{"compound": "Nb₅TaO₉Se₃", "space_group": "No. 157", "method": "MACE-MPA-0 (machine-learned potential)", "remark": "doubtful: it includes the strain energy of another functional's geometry", "mixing energy relative to Ta₂O₃Se and Nb₂O₃Se in the P3m1 structure [meV/atom]": 16.18}